According to r2SCAN, Pd2InSi (Pmmn) has a rigidity modulus of 37.7 GPa, a Young's modulus E of 102 GPa, a Poisson ratio (ν) of 0.36, a theoretical density of 8.46 g/cm^3, a bulk modulus of 118 GPa and a Ranganathan–Ostoja-Starzewski anisotropy index of 1.9. According to r2SCAN, Co3Zn2 (R-3m) has a rigidity modulus of 68.1 GPa, a Young's modulus E of 179 GPa, a Poisson ratio (ν) of 0.32, a theoretical density of 8.70 g/cm^3, a bulk modulus of 162 GPa and a Ranganathan–Ostoja-Starzewski anisotropy index of 2.2. According to r2SCAN+rVV10, C8H8N2O2S4Zn (P-1) has a rigidity modulus of 5.4 GPa, a Young's modulus E of 14.3 GPa, a Poisson ratio (ν) of 0.31, a theoretical density of 1.98 g/cm^3, a bulk modulus of 11.7 GPa and a Ranganathan–Ostoja-Starzewski anisotropy index of 2.9. At the r2SCAN level, Sr2Rh5B4 (Fmmm) shows a rigidity modulus of 86.6 GPa, a Young's modulus E of 220 GPa, a Poisson ratio (ν) of 0.27, a theoretical density of 7.76 g/cm^3, a bulk modulus of 160 GPa and a Ranganathan–Ostoja-Starzewski anisotropy index of 0.23.